Computed values

NaB2F7 (Cm) by r²SCAN => density 2.05 g/cm^3, cohesive energy (E_coh) 5.05 eV per atom